GGA-PBE run on FeVSe2Te2, sheet (remark: doubtful) finished: E_vac − EF = 4.16 eV
r²SCAN run on WSe2, two-dimensional crystal finished: E_vac − EF = 5.12 eV
GGA-PBEsol run on SnHfSSe3, sheet (remark: doubtful) finished: E_vac − EF = 5.84 eV
GGA-PBE run on ReMo2S5Se, two-dimensional crystal, uniaxially strained by -1% along a shortest lattice vector (remark: doubtful) finished: E_vac − EF = 4.50 eV
GGA-PBE run on Sn2WS6, two-dimensional crystal finished: E_vac − EF = 6.13 eV
GGA-PBE run on GeSc2Te4, two-dimensional crystal (remark: doubtful) finished: E_vac − EF = 5.05 eV
rVV10 run on Nb2InScS4Se4, two-dimensional crystal (remark: doubtful) finished: E_vac − EF = 5.63 eV
GGA-PBEsol run on TaZrHfSe6, two-dimensional crystal, biaxial in-plane strain ε = +1.5% finished: E_vac − EF = 4.99 eV
GGA-PBE run on VO2, two-dimensional crystal finished: E_vac − EF = 6.85 eV
r²SCAN run on ReMoTe4, two-dimensional crystal finished: E_vac − EF = 4.54 eV
PBE+D3(BJ) run on SnCuO2, two-dimensional crystal, uniaxially strained by +1% along a shortest lattice vector (remark: doubtful) finished: E_vac − EF = 4.93 eV
LDA run on CrSe2, two-dimensional crystal, uniaxially strained in-plane by +1%, normal to a shortest lattice vector finished: E_vac − EF = 5.68 eV
GGA-PBEsol run on TaTeSe, sheet, +0.8% uniaxial strain in its plane, at right angles to a shortest lattice vector finished: E_vac − EF = 5.01 eV
GGA-PBE run on TaS2, two-dimensional crystal, biaxial in-plane strain ε = +1% finished: E_vac − EF = 5.95 eV
GGA-PBEsol run on TiOCl, two-dimensional crystal, fixed VOCl cell finished: E_vac − EF = 5.19 eV
GGA-PBE run on Ta2PdS4Se2, two-dimensional crystal finished: E_vac − EF = 5.50 eV
GGA-PBEsol run on ordered Hf0.5Ti0.5SeTe, two-dimensional crystal, biaxial in-plane strain ε = +1% (remark: doubtful) finished: E_vac − EF = 4.96 eV
HSEsol run on FeS, two-dimensional crystal (remark: doubtful: this k-mesh is coarse for a metal) finished: E_vac − EF = 5.22 eV
r²SCAN run on NbTiS4, sheet, on the lattice of NbWS4 finished: E_vac − EF = 6.29 eV
GGA-PBE run on ordered W0.5Mo0.5Te2, two-dimensional crystal, biaxial in-plane strain ε = -1.5% finished: E_vac − EF = 4.20 eV
GGA-PBEsol run on Si, sheet finished: E_vac − EF = 4.65 eV
revPBE run on ordered ReSe1.5S0.5, two-dimensional crystal (remark: doubtful) finished: E_vac − EF = 4.33 eV
PBE+D3(BJ) run on WIn6SSe4, two-dimensional crystal (remark: doubtful) finished: E_vac − EF = 4.96 eV
HSE run on Cl, two-dimensional crystal (remark: doubtful: this k-mesh is coarse for a metal) finished: E_vac − EF = 6.47 eV
PBE+SOC run on MoHfS4, two-dimensional crystal, biaxial in-plane strain ε = +2.25% finished: E_vac − EF = 6.24 eV
r²SCAN run on MoWTaS6, two-dimensional crystal, biaxial in-plane strain ε = +1.2% finished: E_vac − EF = 5.94 eV
GGA-PBE run on IrAsI, sheet, +1.5% biaxial strain in its plane (remark: doubtful) finished: E_vac − EF = 4.20 eV
LDA run on WAsBr, two-dimensional crystal, biaxial in-plane strain ε = +1% finished: E_vac − EF = 4.65 eV
PW91 run on HfSeTe, two-dimensional crystal, fixed WSeTe cell (remark: doubtful) finished: E_vac − EF = 4.47 eV
AM05 run on NbS2, sheet, on the lattice of NbSe2 finished: E_vac − EF = 6.18 eV
GGA-PBEsol run on ZrSnSe2Te2, sheet, +1.5% biaxial strain in its plane (remark: doubtful) finished: E_vac − EF = 5.47 eV
HSE run on ordered GeSTe0.75Se0.25, two-dimensional crystal (remark: doubtful: this k-mesh is coarse for a metal) finished: E_vac − EF = 4.69 eV